Calculated properties

According to PBEsol, an isolated Sn atom adsorbed at the B-type ledge of Au(111) (triangular microfacet geometry) (remark: the same calculation in r2SCAN+rVV10 missed its lab check on barriers) has a terrace migration energy for hopping, upper terrace of 0.106 eV, a migration barrier along the step bottom, by hopping of 0.353 eV, an interlayer hopping barrier E_a, upper step edge → lower terrace of 0.464 eV, a ΔE_ES for the hopping mechanism, E_TS(descent) − E_TS(terrace) of 0.304 eV, a step-edge exchange barrier for downward transport, referenced to the adatom at the upper edge of 0.120 eV and a Schwoebel barrier for exchange at the step edge (descent saddle less terrace saddle) of -0.039 eV.